{"compound": "CdSe2O5", "space_group": "C2/c", "system": "(001) surface, 13.1 Å film", "method": "PBEsol", "nearest-neighbor distance averaged over all atoms [angstrom]": 1.771, "film thickness t from the outermost nuclear positions [angstrom]": 12.09, "minimum atomic pair distance r_min [angstrom]": 1.672}
{"compound": "Bi2Te2Se", "space_group": "R-3m", "system": "nanosheet, 2 ML", "method": "r2SCAN+D3(BJ)", "conduction band minimum below the vacuum level [eV]": 4.52}
{"compound": "B6As", "space_group": "R-3m", "system": "neutral vacant arsenic site (Va_As), 56-atom host supercell, As-rich regime", "method": "revPBE", "remark": "doubtful: it includes the strain energy of another functional's geometry", "defect formation enthalpy ΔH_f [eV]": 5.28}
{"compound": "Ta2W2GeSi7", "space_group": "Cm", "system": "substitutional arsenic on the germanium site (As_Ge), 1/4 substitution", "method": "r²SCAN", "electronic density of states near the Fermi level (within about 0.4 eV) [states/eV per atom]": 0.219}
{"compound": "(11-20)-oriented WC-type NbN surface", "system": "t_film = 4.4 Å", "method": "PBE", "WF [eV]": 3.77, "experiment": "NbN (phase not stated): work function 3.92 eV"}
{"compound": "(100)-oriented TiNbGe2 surface", "space_group": "Cmmm", "system": "t_film = 7.2 Å", "method": "PBEsol", "electronic density of states near the Fermi level (within about 0.2 eV) [states/eV per atom]": 0.941}
{"compound": "(10-10)-oriented Ca2PbF6 surface", "space_group": "P-3m1", "system": "t_film = 10.4 Å", "method": "RPBE", "remark": "doubtful: it includes the strain energy of another functional's geometry", "surface energy σ [J m⁻²]": 0.57}
{"compound": "W2NiAl5", "space_group": "P4/mmm", "system": "neutral vacant tungsten site (Va_W) (next to 12 Al), pure-element reservoirs, 32-atom supercell", "method": "PET-OMat-S (machine-learned potential)", "defect formation enthalpy ΔH_f [eV]": 0.26}